DFT results

[r2SCAN with HSE06 band edges] SrZn2O3 (space group Immm), Co on Zn's site, in the growth that favours it most (remark: further charges may be stable): defect formation energy at the valence band maximum (q = +3) = -1.48 eV, defect formation energy at the valence band maximum (q = +2) = -2.04 eV, defect formation energy at the valence band maximum (q = 0) = 0.24 eV
[r2SCAN with HSE06 band edges] Ba2ZnSi2O7 (space group C2/c), F on O's site, site 8f at 0.11 0.13 0.13, in the growth that favours it most: formation energy (E_F = E_g/2) = 0.46 eV
[r²SCAN] Mg₂Pd₂Sn (space group Immm): visible light transmittance of a 10 nm film = 35 %
[r²SCAN] Sc₄NiIr₂ (space group R3̄m): Ir NQCC (absolute value) = 23.7 MHz, highest Ir NQR frequency = 11.9 MHz
[r²SCAN] Ba₂SrGa (space group P4/mmm): magnetic moment per atom = 0.0 μB per atom
[r²SCAN] Ba₆NiRh (space group R3̄): Ni NQCC (absolute value) = 1.51 MHz, highest Ni NQR frequency = 0.756 MHz, principal component of the electric field gradient at the rhodium site = -0.18 ×10²¹ V/m²
[r2SCAN + SOC] FeNiPt4Ga2 (space group P4/mmm): orbital moment of Fe for c-axis magnetisation = 0.018 Bohr magnetons, orbital moment μ_L of Fe for spins parallel to the a axis = 0.048 Bohr magnetons, orbital moment μ_L of Ni for spins parallel to the a axis = 0.018 Bohr magnetons
[r2SCAN+rVV10] Sr6PdP2N (space group P21/c): convex hull distance ΔE_hull = 91 meV/atom, cohesive energy = 3.70 eV atom⁻¹, crystal density = 4.09 g/cm3
[r²SCAN] Sr5Ir3O12 (space group P-62m): principal component of the electric field gradient at the iridium site = 7.21 ×10²¹ V/m², quadrupole asymmetry parameter for iridium = 0.53, Ir NQCC (absolute value) = 142 MHz, highest Ir NQR frequency = 74.4 MHz
[r2SCAN with HSE06 band edges] fergusonite LaNbO₄ (space group C2/c), Nbᵢ: (5+/4+) thermodynamic transition level above the valence band edge = 2.59 eV, (5+/4+) thermodynamic transition level below the conduction band edge = 2.78 eV, (4+/3+) thermodynamic transition level above the valence band edge = 2.86 eV, (4+/3+) thermodynamic transition level below the conduction band edge = 2.51 eV, (3+/2+) thermodynamic transition level above the valence band edge = 3.40 eV, (3+/2+) thermodynamic transition level below the conduction band edge = 1.97 eV
[r²SCAN] In₅Te (space group Cm): convex hull distance ΔE_hull = 84 meV/atom
[r²SCAN] orthorhombic NdNiO₃: spin-wave stiffness constant D = 521 meV Å², exchange stiffness constant = 3.7 pJ/m
[r2SCAN+U] Fe₃(AsO₄)₂(O₂)₄ (space group P1̄): shear modulus = 25.6 GPa, Young's modulus of elasticity = 63.7 GPa, negative ratio of transverse to axial strain = 0.24, crystal density = 3.69 g/cm3, B = 36.0 GPa, universal elastic anisotropy index = 1.6
[r²SCAN] ordered Ga₀.₁₂₅Al₀.₈₇₅N (space group Cm): refractive index with the optical electric field at polar angle 0° from the z-axis and azimuthal angle 0° from the x-axis = 2.076
[r2SCAN shifted to the HSE06 gap] AgTeO₄ (space group Cccm): direct optical absorption coefficient α at λ = 589 nm = 70 per μm
[r²SCAN] SrYAu (space group P4/nmm), 197Au Mössbauer spectrum: ΔE_Q(Au) = -1.23 mm/s, principal component of the electric field gradient at the gold site = -11.6 ×10²¹ V/m², quadrupole asymmetry parameter for gold = 0.00
[HSE06 + SOC] Ba4SrTe5 (space group R-3m): conductivity-to-relaxation-time ratio (undoped, c direction, 900 K) = 2.6e-05 ×10¹⁸ per Ω m s
[r²SCAN] ordered Mg₀.₈Hg₀.₂S (space group R3m): one-dimensional r.m.s. amplitude of vibration of magnesium atoms at 0 K = 0.060 Å, one-dimensional r.m.s. amplitude of vibration of mercury atoms at 0 K = 0.048 Å, one-dimensional r.m.s. amplitude of vibration of sulfur atoms at 0 K = 0.055 Å
[r2SCAN+rVV10 with HSE06 band edges] CdZn2Te3 (space group Cc), Gd on Cd's site, in the growth that favours it most (remark: further charges may be stable): formation energy (E_F = E_g/2) = 1.52 eV
[r²SCAN] NiPt2Cu (space group R-3m): principal component of the electric field gradient at the platinum site = 5.30 ×10²¹ V/m², quadrupole asymmetry parameter for platinum = 0.00
[r²SCAN] Th₂Co₂Au (space group Cmmm), 197Au Mössbauer spectrum: ΔE_Q(Au) = -4.51 mm/s, principal component of the electric field gradient at the gold site = -42.5 ×10²¹ V/m², quadrupole asymmetry parameter for gold = 0.07
[r²SCAN] SrPb₂OsO₆ (space group P2₁/c), 189Os Mössbauer spectrum: Os quadrupole coupling constant = -5.50 mm/s, principal component of the electric field gradient at the osmium site = -7.72 ×10²¹ V/m², quadrupole asymmetry parameter for osmium = 0.65
[PBE0] Fe2P-type Pt₂Ge: formation energy from the elements = -0.5 eV atom⁻¹
[r²SCAN] HfRh2IrB (space group P4/mmm): principal component of the electric field gradient at the hafnium site = 4.10 ×10²¹ V/m², Hf NQCC (absolute value) = 334 MHz, highest Hf NQR frequency = 71.6 MHz, principal component of the electric field gradient at the rhodium site = -2.34 ×10²¹ V/m², quadrupole asymmetry parameter for rhodium = 0.60